Computed values

* AuInSb2 in P3m1, in the unit cell of InGaSb2: DFT-PBEsol lowest optical-branch frequency at the BZ center (negative for an imaginary mode) 19.02 1/cm
* SiGe3 in P-4m2: WC calculated minimum direct band gap 0.564 eV
* IrRu3 in Imm2, biaxially strained by +1.6% in the (100) plane: CHGNet 0.3.0 (machine-learned potential) volume per atom 14.2 Å3/atom
* CrWN in P4/nmm, uniaxial strain ε = +1% along [110]: DFT-PBEsol N(E) within ~0.2 eV of EF 0.515 states/eV per atom, elastic strain energy 1.905 meV per atom, σ (uniaxial, tension positive) 6.077 GPa